clean Ni(111), ordered monolayer of the thiol C18H38S (R-SH → RS* + ½ H2, R = octadecyl), 5.5 molecules per nm², 2 per cell / BEEF-vdW on rev-vdW-DF2 geometries (remark: not checked against measurements; uncertain by about 0.2 μB) / adsorption-induced change in the spin magnetic moment of the ferromagnetic slab -0.3 μB per molecule